Computed values

InGaSe2, 2D slab by PET-OMat-S+D3(BJ) (machine-learned potential) (remark: without LO-TO splitting) -> highest-frequency Γ mode without LO–TO splitting 263 cm^-1
niobium(IV) sulfide (NbS2) (P-3m1), on the lattice of PtS2 by PBE+D3(BJ) -> mean nearest-neighbour distance 2.468 Å, average distance from the Nb site to its 6 nearest neighbors 2.468 Å
In2ScAlN4 (Cm), +2% uniaxial strain along [100] by r2SCAN meta-GGA (remark: doubtful) -> hole effective mass (harmonic mean over directions) 1.665 m_0
HfTiS4 (P-4m2) by revPBE (remark: doubtful: it includes the strain energy of another functional's geometry) -> E_form -1.03 eV atom⁻¹